Calculated properties

compound	symmetry	case	functional	remark	result
ScPdAg	Cmcm	neutral antisite Ag on the Pd sublattice, supercell size: 36 atoms, reference: pure elements	r2SCAN meta-GGA	-	defect formation energy 1.27 eV
ScPd5Te	P4/mmm	Te-site Br, 1-in-4 replacement	DFT (PBEsol)	-	substitution energy 1.32 eV
BeZnTe2	I-42d	(110) surface plane, 4.1 Å thick	DFT (PBEsol)	-	CBM depth below vacuum 3.00 eV
Ca3Au8Sn3	P-1	neutral antisite Sn on the Ca sublattice (next to 12 Au and 4 Sn), supercell size: 28 atoms, reference: pure elements	HSE06 hybrid DFT	doubtful: it includes the strain energy of another functional's geometry	defect formation energy 2.44 eV
TaNb2WS8	P-6m2	neutral Ta vacancy defect, supercell size: 48 atoms, reference: pure elements	rVV10	-	defect formation energy 4.97 eV
PdCrO4	I41md	(110) surface plane, 6.7 Å thick	HSE06 hybrid DFT	-	calculated Eg 1.57 eV
CaCuAs	P-6m2	(11-20) surface plane, 10.2 Å thick	mBEEF	-	E_vac − E_VBM 3.76 eV
FePt2Ni	I-4m2	(100) surface plane, 5.6 Å thick	r2SCAN+rVV10	-	surface energy per unit area 2.61 J m-2
Si7C3Ge4	P1	Si-site Sn (site 6 of 7), 1-in-14 replacement	PET-OMat-S (machine-learned potential)	-	substitution energy 0.56 eV
beta-BiF3	-	neutral F vacancy defect (3-fold site), 32-atom supercell	DFT (PBEsol)	doubtful	net spin magnetisation per cell 0.111 μB; maximum local spin moment 0.008 μB
TaW2Mo8	C2/m	(110) surface, 4.1 Å film	r2SCAN meta-GGA	-	surface energy per unit area 3.27 J m-2
Mg4As7P	P1	-	HSE06 hybrid DFT	-	calculated Eg 1.83 eV
YMoO3	Pnma	(100) surface plane, 8.8 Å thick	HSE12s	not the ground state	total magnetic moment per atom 0.60 μ_B/atom
Zr10FeSb5	C2	neutral Sb vacancy defect (next to 2 Fe and 8 Zr), 32-atom supercell	r2SCAN meta-GGA	-	average outward displacement of the defect's nearest neighbors -0.093 Å; largest atomic shift in the host crystal 0.129 Å
SrMgSe2	R-3m	-	r2SCAN+SOC	-	conduction-band effective mass 0.41 m0
MoPt5	P-62m	(10-10) surface, 8.3 Å film	DFT (PBEsol)	-	surface energy per unit area 2.31 J m-2